Task: estimate the HISS result for an O vacancy near the interface of amorphous Al2O3 on monolayer WSe2 (5.5 Å into the amorphous Al2O3 from interface 2, at a site bonded to 3 Al) (remark: one site in one model; a metastable level in HSE06; the same calculation in HSE06 missed its lab check).
Answer: Fermi level at the +1/0 charge-state crossover, relative to the monolayer WSe₂ VBM 1.05 eV

Q: What does r2SCAN+rVV10 give for a W vacancy near the interface of amorphous HfO2 on monolayer WSe2 (3.2 Å into the monolayer WSe2 from interface 2, at a site bonded to 6 Se) (remark: one site in one model; the carrier is trapped on other atoms nearby; not converged with the cell's size; the same calculation in HSE06 missed its lab check)?
A: The Fermi level at the -3/-4 charge-state crossover, relative to the monolayer WSe₂ VBM is 1.14 eV.

Task: estimate the HISS result for interstitial H near the interface of h-BN on monolayer WSe2 (3.3 Å into the h-BN from interface 2, bonded to 1 N at charge +1, bonded to 2 B at charge -1) (remark: one site in one model; includes a wider rearrangement of the stack; not converged with the cell's size; the same calculation in HSE06 missed its lab check).
Answer: Fermi level at the +1/-1 charge-state crossover, relative to the monolayer WSe₂ VBM 1.64 eV